DFT results

monoclinic ZrO₂(1̄11) hydroxylated to 4.5 bridged OH groups/nm², surface Zr atom (bonded to 6 O; 1.7 Å below the surface's top heavy atom; one of 3 alike) / r2SCAN+rVV10 / shortest bond length Zr-O: 1.98 Å / longest bond length Zr-O: 2.32 Å